{"compound": "monoclinic RbIF₂", "space_group": "No. 12", "method": "r2SCAN", "frequency of the highest optical mode at Γ in the computed cell [1/cm]": 443.5}
{"compound": "In5AsP2SO2", "space_group": "Pmm2", "method": "PBEsol", "frequency of the highest optical mode at Γ in the computed cell [1/cm]": 505.7}
{"compound": "CaO", "method": "r2SCAN+rVV10", "frequency of the highest optical mode at Γ in the computed cell [1/cm]": 399.7}
{"compound": "orthorhombic BeHF", "space_group": "No. 24", "method": "PBEsol", "frequency of the highest optical mode at Γ in the computed cell [1/cm]": 2023, "E_mix (ref. BeH₂ and BeF₂, both I4̄2d) [meV atom⁻¹]": 59.08}
{"compound": "Ba2CaB2SeS5", "space_group": "Cm", "method": "HSE06", "frequency of the highest optical mode at Γ in the computed cell [1/cm]": 867.5, "E_mix (ref. Ba₂CaB₂S₆ and Ba₂CaB₂Se₆, both C2/m) [meV atom⁻¹]": 0.594}
{"compound": "orthorhombic CsRbNa₂Ti₂O₆", "space_group": "No. 38", "method": "HSE06", "frequency of the highest optical mode at Γ in the computed cell [1/cm]": 824.5}
{"compound": "TaAs2", "space_group": "P-1", "method": "MACE-MPA-0 (machine-learned potential)", "frequency of the highest optical mode at Γ in the computed cell [1/cm]": 261.5}
{"compound": "monoclinic Ra₂AsPH₂", "space_group": "No. 6", "method": "PBEsol", "remark": "doubtful: two programs disagree under PBEsol", "frequency of the highest optical mode at Γ in the computed cell [1/cm]": 2108}
{"compound": "ScBiO4", "space_group": "P2/c", "method": "HSE06", "frequency of the highest optical mode at Γ in the computed cell [1/cm]": 699.3}
{"compound": "monoclinic BaPtAlIn", "space_group": "No. 8", "method": "PBEsol", "frequency of the highest optical mode at Γ in the computed cell [1/cm]": 303.6}
{"compound": "orthorhombic Sn₂Si₂CGe₃", "space_group": "No. 38", "method": "r2SCAN", "frequency of the highest optical mode at Γ in the computed cell [1/cm]": 542.6}
{"compound": "monoclinic Ca₂TaO₃", "space_group": "No. 12", "method": "PBEsol", "frequency of the highest optical mode at Γ in the computed cell [1/cm]": 498.1}